Calculated properties

Q: What does revPBE+D3 give for Mg3P2(111) (#224) (3.5 Å thick film)?
A: The CBM depth below vacuum is 2.54 eV.